Simulation summary

With DFT-PBEsol, we obtain for tetragonal Fe<sub>2</sub>Rh<sub>5</sub>Cu [I4/mmm] a calculated E<sub>g</sub> of 0.00 eV. With hybrid DFT (HSE06), we obtain for rhombohedral CaZrPI [R3m] (at the lattice parameters of SrZrPI) a calculated E<sub>g</sub> of 0.00 eV. With HSE06+D3(BJ), we obtain for triclinic C<sub>10</sub>H<sub>6</sub>Cl<sub>2</sub>N<sub>2</sub>S<sub>2</sub> [P-1] (under 2 GPa) a calculated E<sub>g</sub> of 3.01 eV. Calculations on orthorhombic U<sub>4</sub>B<sub>3</sub>C<sub>5</sub> [Pmm2] (+2.4% [100] uniaxial strain) with DFT-PBEsol yield a calculated E<sub>g</sub> of 0.00 eV.